Calculated properties

crystal & symmetry & system & expt. & method & remark & result \\
\hline
YSc$_{2}$InN$_{4}$ & P4mm, tetragonal & biaxially strained by +1.5% in the (001) plane & - & PBE0 & - & calculated E$_{g}$^dir 2.198 eV \\
CaBe$_{3}$ & P6$_{3}$/mmc, hexagonal & - & - & DFT-PBEsol & - & elastic stiffness c33 175.2 GPa; elastic stiffness c44 42.92 GPa; highest zone-center phonon frequency of the computed cell 648.5 cm^-1; longitudinal sound speed in the polycrystalline material 7.570 km s⁻¹; transverse sound velocity v$_{t}$ of the polycrystalline aggregate 4.456 km s⁻¹; Debye characteristic temperature from elastic data 589.6 K \\
Hf3Si4C7 & R3m & - & - & MACE-MPA-0 (machine-learned potential) & - & enthalpy of formation -0.1 eV atom⁻¹ \\
ZnGa2SiN4 & I-42m & on the lattice of ZnIn2SiN4 & - & M06 & - & calculated VBM–CBM gap 3.2 eV \\
CaCuN & P42/mmc & - & - & DFT-PBEsol & doubtful: the gap is so narrow that the bands may be inverted & reciprocal of the direction-averaged inverse hole effective mass 1.401 m₀ \\
BeZnGe$_{2}$Bi$_{4}$ & I-4, tetragonal & - & - & DFT (r2SCAN) & - & enthalpy of formation 0.2 eV atom⁻¹ \\
LaAg$_{2}$Ga$_{2}$ & I4/mmm, tetragonal & - & - & r2SCAN+SOC & - & DOS within ~0.2 eV of E$_{F}$ 0.496 states/eV per atom \\
Ga$_{5}$Al$_{3}$As$_{8}$ & Amm2, orthorhombic & - & - & hybrid DFT (HSE06) & - & crystallographic density D$_{x}$ 4.654 g cm⁻³; average nearest-neighbor distance ⟨d$_{NN}$⟩ 2.460 angstrom; a 4.019 angstrom; lattice constant b 16.07 angstrom; cell length c 11.36 angstrom; mean bond length at the As site for 4-fold coordination 2.461 angstrom \\
ZrNb$_{2}$Si$_{2}$ & P4/mbm, tetragonal & - & - & hybrid DFT (HSE06) & - & enthalpy of formation -0.9 eV atom⁻¹ \\
TiFeO3 & Amm2 & - & - & optB88-vdW & - & magnetization M 0.8 Bohr magnetons per atom \\
VB & Pnma & - & - & hybrid DFT (HSE06) & - & DOS within ~0.2 eV of E$_{F}$ 0.164 states/eV per atom \\
Mg$_{2}$TaO$_{3}$ & C2/m, monoclinic & - & - & DFT-PBEsol & doubtful: it relaxed to a cell whose proportions differ from the given one's by over 8% & DOS within ~0.4 eV of E$_{F}$ 0.316 states/eV per atom; highest zone-center phonon frequency of the computed cell 533.8 cm^-1 \\
Al$_{3}$Ga$_{2}$Sb$_{2}$As$_{3}$ & Cm, monoclinic & biaxially strained by +1% in the (001) plane & - & PET-OMAD-S (machine-learned potential) & without LO-TO splitting & top zone-centre optical mode 339 cm^-1 \\
Ag2HgSnS4 & I-42m & - & - & PET-MAD-S 1.6 (machine-learned potential) & without LO-TO splitting & top zone-centre optical mode 320 cm^-1 \\
CsO & Cmce & - & Cs2O2 (Immm): formation enthalpy = -497.87 kJ/mol (298.15 K) & DFT-PBEsol & - & enthalpy of formation -1.1 eV atom⁻¹ \\
2H-SiC & P63mc & - & SiC (cubic, F-43m): smallest direct gap = 6.0 eV (300 K) & SCAN & - & calculated E$_{g}$^dir 4.476 eV \\